When V$_{3}$Cr$_{3}$Sn$_{2}$ (R32) is calculated with r2SCAN, the formation energy from the elements is 0.00 eV per atom.
When RbLi4Cu3Cl12 (Im-3) is calculated with r2SCAN, the formation energy from the elements is -1.36 eV per atom.
When C$_{14}$H$_{10}$FNO$_{2}$ (P$\bar{1}$) is calculated with r²SCAN+rVV10, the formation energy from the elements is -0.21 eV per atom.
When Ca2Bi (P4/nmm) is calculated with r²SCAN+rVV10, the formation energy from the elements is -0.88 eV per atom.
When Cs$_{2}$PdCrS$_{4}$ (Fddd) is calculated with r²SCAN+rVV10, the formation energy from the elements is -0.97 eV per atom.
When Ba$_{2}$Au$_{5}$Al (I4mm) is calculated with r2SCAN, the formation energy from the elements is -0.66 eV per atom.
When CoNi$_{7}$ (Fm$\bar{3}$m) is calculated with r2SCAN, the formation energy from the elements is 0.00 eV per atom.
We ran r²SCAN+U on Cu$_{7}$Mn$_{11}$O$_{24}$ (C2/m) and found that its formation energy from the elements is -1.58 eV per atom.
We ran r²SCAN+rVV10 on RbCdRhCl$_{6}$ (P312) and found that its formation energy from the elements is -1.40 eV per atom.
We ran r²SCAN+rVV10 on Ba$_{8}$SbP$_{3}$I$_{4}$ (R$\bar{3}$m) and found that its formation energy from the elements is -1.69 eV per atom.
We ran r²SCAN+rVV10 on Cs$_{2}$ReBr$_{2}$Cl$_{4}$ (I4/mmm) and found that its formation energy from the elements is -1.57 eV per atom.
When Ba$_{2}$AgPuO$_{6}$ (I4/m) is calculated with r2SCAN, the formation energy from the elements is -2.50 eV per atom.
We ran r2SCAN on SrMgAl$_{2}$Ge$_{2}$ (P$\bar{3}$m1) and found that its formation energy from the elements is -0.30 eV per atom.
When Y2MgSn2 (Immm) is calculated with r2SCAN, the formation energy from the elements is -0.67 eV per atom.
We ran r2SCAN on Sc$_{4}$V$_{2}$Zn$_{3}$C$_{3}$ (C2/c) and found that its formation energy from the elements is -0.50 eV per atom.
We ran r²SCAN+U on CuIrF$_{6}$ (C2/c) and found that its formation energy from the elements is -1.75 eV per atom.